First-principles data

| Formula | Symmetry | Case | Method | Remark | Result |
|---|---|---|---|---|---|
| LaIr3Ge2 | P6/mmm, hexagonal | r2SCAN structure | HSE06 | - | (ρ₀λ)_a, constant mean free path 39.5 ×10⁻¹⁶ Ω m²; c-axis ρ₀λ figure of merit in the constant-mean-free-path approximation 8.48 ×10⁻¹⁶ Ω m²; product of bulk resistivity and electron mean free path ρ0λ (constant λ, conductivity averaged over directions) 17.8 ×10⁻¹⁶ Ω m² |
| LaNiSi2 | Cmcm | r2SCAN structure, axes c < a < b | r2SCAN | - | (ρ₀λ)_a, constant mean free path 14.6 ×10⁻¹⁶ Ω m²; (ρ₀λ)_b, constant mean free path 24.3 ×10⁻¹⁶ Ω m²; c-axis ρ₀λ figure of merit in the constant-mean-free-path approximation 11.5 ×10⁻¹⁶ Ω m²; product of bulk resistivity and electron mean free path ρ0λ (constant λ, conductivity averaged over directions) 15.3 ×10⁻¹⁶ Ω m² |
| Cu3Sn | P6_3/mmc, hexagonal | - | r2SCAN | not checked against measurements | (ρ₀λ)_a, constant mean free path 9.86 ×10⁻¹⁶ Ω m²; c-axis ρ₀λ figure of merit in the constant-mean-free-path approximation 9.84 ×10⁻¹⁶ Ω m²; orientation-averaged ρ₀λ figure of merit in the constant-mean-free-path approximation 9.85 ×10⁻¹⁶ Ω m² |
| tetragonal tin monophosphide | - | r2SCAN structure | r2SCAN | - | (ρ₀λ)_a, constant mean free path 8.98 ×10⁻¹⁶ Ω m²; c-axis ρ₀λ figure of merit in the constant-mean-free-path approximation 70.5 ×10⁻¹⁶ Ω m²; product of bulk resistivity and electron mean free path ρ0λ (constant λ, conductivity averaged over directions) 12.7 ×10⁻¹⁶ Ω m² |
| Hf3Sb | I-4 | r2SCAN structure | r2SCAN | - | (ρ₀λ)_a, constant mean free path 62.1 ×10⁻¹⁶ Ω m²; c-axis ρ₀λ figure of merit in the constant-mean-free-path approximation 29.8 ×10⁻¹⁶ Ω m²; product of bulk resistivity and electron mean free path ρ0λ (constant λ, conductivity averaged over directions) 45.6 ×10⁻¹⁶ Ω m² |
| maslovite (BiPtTe) | - | r2SCAN structure | r2SCAN + SOC | without dispersion, so weakly bound layers or chains may lie too far apart | ρλ at constant λ 20.2 ×10⁻¹⁶ Ω m² |
| CaGa2Al2 | I4/mmm, tetragonal | r2SCAN structure | LAK | - | (ρ₀λ)_a, constant mean free path 15.5 ×10⁻¹⁶ Ω m²; c-axis ρ₀λ figure of merit in the constant-mean-free-path approximation 32.5 ×10⁻¹⁶ Ω m²; product of bulk resistivity and electron mean free path ρ0λ (constant λ, conductivity averaged over directions) 18.7 ×10⁻¹⁶ Ω m² |
| Li13Sn5 | P-3m1 | r2SCAN structure | PBEsol | - | (ρ₀λ)_a, constant mean free path 21.1 ×10⁻¹⁶ Ω m²; c-axis ρ₀λ figure of merit in the constant-mean-free-path approximation 43.7 ×10⁻¹⁶ Ω m²; product of bulk resistivity and electron mean free path ρ0λ (constant λ, conductivity averaged over directions) 25.5 ×10⁻¹⁶ Ω m² |
| Sc3GaC | Pm-3m | r2SCAN structure | r2SCAN + SOC | its Fermi surface is small, so slight doping could change this greatly | ρλ at constant λ 253 ×10⁻¹⁶ Ω m² |
| Zr5AgSb3 | P6_3/mcm, hexagonal | r2SCAN structure | r2SCAN + SOC | - | (ρ₀λ)_a, constant mean free path 40.9 ×10⁻¹⁶ Ω m²; c-axis ρ₀λ figure of merit in the constant-mean-free-path approximation 15.4 ×10⁻¹⁶ Ω m²; product of bulk resistivity and electron mean free path ρ0λ (constant λ, conductivity averaged over directions) 26.4 ×10⁻¹⁶ Ω m² |
| L12 ZrRh3 | - | r2SCAN structure | LAK | - | ρλ at constant λ 7.42 ×10⁻¹⁶ Ω m² |
| stage-1 LiC6 | - | r2SCAN structure | LAK | - | (ρ₀λ)_a, constant mean free path 9.42 ×10⁻¹⁶ Ω m²; c-axis ρ₀λ figure of merit in the constant-mean-free-path approximation 40.9 ×10⁻¹⁶ Ω m²; product of bulk resistivity and electron mean free path ρ0λ (constant λ, conductivity averaged over directions) 12.7 ×10⁻¹⁶ Ω m² |
| tetragonal Pt3Al | P4/mbm, tetragonal | r2SCAN structure | PBEsol | - | (ρ₀λ)_a, constant mean free path 13.0 ×10⁻¹⁶ Ω m²; c-axis ρ₀λ figure of merit in the constant-mean-free-path approximation 19.2 ×10⁻¹⁶ Ω m²; product of bulk resistivity and electron mean free path ρ0λ (constant λ, conductivity averaged over directions) 14.5 ×10⁻¹⁶ Ω m² |
| ScFeB4 | Pbam, orthorhombic | r2SCAN structure, axes c < a < b | HSE06 | - | (ρ₀λ)_a, constant mean free path 71.2 ×10⁻¹⁶ Ω m²; (ρ₀λ)_b, constant mean free path 61.7 ×10⁻¹⁶ Ω m²; c-axis ρ₀λ figure of merit in the constant-mean-free-path approximation 108 ×10⁻¹⁶ Ω m²; product of bulk resistivity and electron mean free path ρ0λ (constant λ, conductivity averaged over directions) 75.9 ×10⁻¹⁶ Ω m² |
| Ni2ZrAl | Fm-3m | - | RPBE | not checked against measurements; the lattice has imaginary phonons at 295 K in one or more functionals | ρλ at constant λ 9.73 ×10⁻¹⁶ Ω m² |
| B2 LuPd | - | - | TASK | not checked against measurements | ρλ at constant λ 8.41 ×10⁻¹⁶ Ω m² |